Computed values

Sr$_2$AgO$_2$I in R-3m, No. 166 / DFT-LDA / theoretical band gap 2.61 eV
Hf$_5$MoCo$_4$ in P4/mmm, No. 123 / r2SCAN meta-GGA / electronic DOS in a window of about ±0.2 eV centered on the Fermi energy 0.571 states/eV per atom / degree of spin polarisation around E$_F$ 31.52 % / largest local magnetic moment (spin contribution) 1.409 μB
Ta2RuPt in Cmmm / PBEsol+DMFT / highest long-lived on-site d-electron moment in the paramagnetic (PM) phase 0.027 μB / largest unscreened (instantaneous) d-shell local moment 1.486 μB / quasiparticle mass enhancement 1.026
Te$_2$I in C2/m, No. 12, applied [001]–[010] shear of +6.75% / LC-ωPBE / theoretical minimum direct energy gap 5.580 eV
TlMgSbBr$_6$ in P-31m, No. 162 / HSE06 hybrid DFT / mass per unit volume 3.977 g/cm3 / average nearest-neighbor distance ⟨d$_{NN}$⟩ 2.788 Å / a 7.079 Å / c 15.97 Å
W2TiMoS8 in P3m1 / rev-vdW-DF2 / average volume per atom 18.2 Å^3/atom
AuCu3-type PuAl$_3$, (001) in-plane biaxial strain of +3% / HSE06 hybrid DFT (remark: doubtful: the cells may be in different spin or electronic states, so their differences needn't come from the stated change) / electronic DOS in a window of about ±0.4 eV centered on the Fermi energy 0.540 states/eV per atom
Nb$_3$P$_2$ in P4/mbm, No. 127 / RPA@r²SCAN / ΔE$_f$ -0.82 eV atom⁻¹